First-principles data

Compound	Space group	System	Theory	Remark	Result
La₃CrAlS₇	P6₃	neutral vacant lanthanum site (Va_La), 24-atom cell	r2SCAN+rVV10	-	cell spin magnetic moment 5.007 μ_B; maximum atom-resolved spin moment 2.801 μ_B
TiTaFeCo	F-43m	neutral Ta vacancy, 32-atom cell	optB88-vdW	doubtful	cell spin magnetic moment 10.81 μ_B
alpha-PbO2-type TiO₂	-	titanium-site iridium (Ir_Ti), 1 in 8	DFT (PBEsol)	-	cell spin magnetic moment 1 μ_B; maximum atom-resolved spin moment 0.460 μ_B
CdZn3O4	Pm	neutral Zn vacancy (site 1 of 6), 32-atom cell	DFT (r2SCAN)	-	cell spin magnetic moment 2 μ_B; maximum atom-resolved spin moment 0.448 μ_B
KNbO3	Amm2	Ru substituting for Nb, 1 in 8	DFT (r2SCAN)	-	cell spin magnetic moment 3 μ_B
CaMg₂Ti₂O₇	Imm2	neutral vacant oxygen site (Va_O) (site 4 of 4), 24-atom cell	r2SCAN+rVV10	-	cell spin magnetic moment 2 μ_B; maximum atom-resolved spin moment 0.542 μ_B
Cs3Cl2Br	P-3m1	Se substituting for Br, 1 in 4	DFT (r2SCAN)	-	cell spin magnetic moment 1 μ_B
B2 PuSe	-	neutral vacant plutonium site (Va_Pu), 32-atom cell	hybrid DFT (HSE06)	-	cell spin magnetic moment 88 μ_B; maximum atom-resolved spin moment 5.314 μ_B